| Crystal | Symmetry | System | Functional | Remark | Result |
|---|---|---|---|---|---|
| Ga6PN5 | Cm, monoclinic | - | DFT-PBEsol | - | hole conductivity effective mass (directional harmonic mean) 0.424 m_e; VRH shear modulus G 79.37 GPa; aggregate Young's modulus Y (VRH) 198.1 GPa; frequency of the highest optical mode at Γ in the computed cell 809.5 cm^-1; mixing energy relative to GaP and GaN in the R-3m structure 41.70 meV atom⁻¹ |
| BiSb3SeSTe4 | - | sheet | TPSS | - | hole conductivity effective mass (directional harmonic mean) 0.599 m_e; ΔE_mix vs. isostructural 2D BiSb3Se2Te4 and 2D BiSb3S2Te4 1.396 meV atom⁻¹ |
| Al4As3P | P-43m | - | revPBE+D3(BJ) | - | hole conductivity effective mass (directional harmonic mean) 0.281 m_e; VRH shear modulus G 42.18 GPa; aggregate Young's modulus Y (VRH) 107.7 GPa; frequency of the highest optical mode at Γ in the computed cell 415.6 cm^-1; mixing energy relative to AlP and AlAs in the F-43m structure 4.983 meV atom⁻¹; VRH Poisson's ratio 0.276 |
| MgHgZn2S4 | P3m1, trigonal | - | revPBE | - | hole conductivity effective mass (directional harmonic mean) 0.478 m_e |
| HfZrGe2O8 | I-4m2 | - | DFT-PBE | - | hole conductivity effective mass (directional harmonic mean) 2.463 m_e |
| ordered SnSe1.25S0.75 | Cm, monoclinic | - | DFT-PBE | doubtful | hole conductivity effective mass (directional harmonic mean) 0.653 m_e |
| ordered InSe0.75S0.25 | C2/m, monoclinic | two-dimensional (2D) nanosheet, 1L | revPBE+D3 | - | hole conductivity effective mass (directional harmonic mean) 4.370 m_e |
| brucite MgH2O2 | P-3m1 | sheet, 1 layer | r²SCAN+D3(BJ) | - | hole conductivity effective mass (directional harmonic mean) 1.132 m_e |
| HfZr2Si3N8 | P1, triclinic | - | DFT-PBEsol | - | hole conductivity effective mass (directional harmonic mean) 1.502 m_e; mixing energy relative to Zr3Si3N8 and Hf3Si3N8 in the R3 structure 0.358 meV atom⁻¹ |
| MgCd7S4Te2Se2 | Pm, monoclinic | - | PW91 | - | hole conductivity effective mass (directional harmonic mean) 0.250 m_e |
| beta-gallium monoselenide | P63/mmc, hexagonal | two-dimensional (2D) nanosheet, 3-layer-thick film | LDA (VWN) | - | hole conductivity effective mass (directional harmonic mean) 1.740 m_e |
| Na5LiC6 | Imm2, orthorhombic | - | optB88-vdW | doubtful | hole conductivity effective mass (directional harmonic mean) 2.354 m_e |